Computed values

- tetragonal Cu4 Mg3 Sn1 [I4/mmm, tetragonal], in the unit cell of Mg3Cu4Al: PBEsol+D3(BJ) DOS within ~0.2 eV of EF 0.257 states/eV per atom
- orthorhombic Cu1 Ga2 Hf1 [Cmcm, orthorhombic]: r2SCAN+D3(BJ) DOS within ~0.2 eV of EF 0.423 states/eV per atom